DFT results

Q: What does r²SCAN give for the Ga2Hf5N3 (10-11) surface (R-3m)?
A: The E_surf is 1.93 J m⁻².

Task: estimate the r²SCAN result for the Ba16TiOsW6O40 (201) surface (Cm) (remark: may be polar).
Answer: E_surf 0.56 J m⁻²

Q: What does r2SCAN+U+rVV10 give for the Li2CuO2 (100) surface (Immm)?
A: The E_surf is 0.85 J m⁻².

Task: estimate the r²SCAN result for the Tm3Pt2Ga9 (121) surface (Immm).
Answer: E_surf 1.28 J m⁻²

Task: estimate the r²SCAN result for the (001) surface of BaCeO3 (Pnma).
Answer: E_surf 0.83 J m⁻²

Task: estimate the r2SCAN+rVV10 result for the TiTaO4 (001) surface (P2/m).
Answer: E_surf 0.17 J m⁻²

Q: What does r2SCAN+U give for the GeMoO4 (110) surface (Cmmm)?
A: The E_surf is 1.28 J m⁻².

Task: estimate the r²SCAN result for the YAgZnAs2 (01-11) surface (P3m1).
Answer: E_surf 0.52 J m⁻²

Task: estimate the r²SCAN result for the ScAlO3 (10-12) surface (P6_3/mmc).
Answer: E_surf 1.64 J m⁻²

Q: What does r²SCAN give for the Ti3SiN2 (10-11) surface (P6_3/mmc)?
A: The E_surf is 1.91 J m⁻².

Task: estimate the optB86b-vdW result for the Al7Ge13Si4Te8 (0001) surface (P3m1).
Answer: E_surf 0.15 J m⁻²

Task: estimate the r²SCAN result for the Mg12Zn7Al2 (0001) surface (P3).
Answer: E_surf 0.56 J m⁻²